r²SCAN+rVV10 run on Fm-3m Al(111) on P63/mmc V2AlC(0001), fit 2 finished: work of separation = 4.53 J/m², shortest distance across = 2.65 Å, contact potential = -0.704 eV
r²SCAN+rVV10 run on cubic MgO(100) with a trigonal Co₂AlSi₂(11-20) overlayer, fit 2 (remark: this method failed a lab check: work of separation) finished: work of separation = 0.686 J/m²
r²SCAN+rVV10 run on Bi(0001)/Al₂O₃(0001) (corundum structure) stack (remark: this method failed a lab check: a work of adhesion's change between two substrates) finished: work of separation = 0.440 J/m², work of adhesion (at most twice the metal's surface energy) = 0.443 J/m²
r²SCAN+rVV10 run on P-3m1 TiS2(0001) on P42/mnm MgF2(110) finished: work of separation = 0.254 J/m², shortest distance across = 2.98 Å, interface dipole = -0.0546 eV